Calculated properties

tetragonal CaCdF₄ (P4/mmm) / r2SCAN meta-GGA / formation energy -3.37 eV per atom
hexagonal Gd₃Mg₃CuIn₂ (P-62m) / r2SCAN meta-GGA / formation energy -0.38 eV per atom
orthorhombic FrAgZrSe₃ (Cmcm) / r²SCAN+rVV10 / formation energy -1.23 eV per atom
ThS3 (Cmcm) / r²SCAN+rVV10 / formation energy -1.73 eV per atom
cubic ZrNiRuIn (F-43m) / r2SCAN meta-GGA / formation energy -0.40 eV per atom
cubic Cu₆FeO₈ (Fm-3m) / r²SCAN+U / formation energy -0.85 eV per atom
orthorhombic BaAg₂S₂ (Pnma) / r2SCAN meta-GGA / formation energy -1.05 eV per atom
monoclinic PdGaSn₃ (C2/m) / r2SCAN meta-GGA / formation energy -0.10 eV per atom